{"formula": "C", "sg": "Fd-3m", "case": "Cd on C's site, charge -1, spin 1/2, about C3v symmetry, nucleus: Cd with 12 C at 1.90 to 2.60 Å, part of the defect, 1.94 Å from the atom with the most spin", "xc": "HSE06", "remark": "the isotropic part lacks core polarization", "isotropic ¹¹¹Cd hyperfine coupling a [MHz]": 328, "axial ¹¹¹Cd hyperfine coupling b (A∥ = a + 2b) [MHz]": -163}
{"formula": "wurtzite GaN", "sg": "P63mc", "case": "Cd on Ga's site next to Zn on Ga's site, charge -1, spin 1/2, about C1 symmetry, nucleus: Cd with 4 N at 2.15 to 2.22 Å, part of the defect, 2.22 Å from the atom with the most spin", "xc": "HSE06", "remark": "the isotropic part lacks core polarization", "isotropic ¹¹¹Cd hyperfine coupling a [MHz]": 298, "axial ¹¹¹Cd hyperfine coupling b (A∥ = a + 2b) [MHz]": -43.1}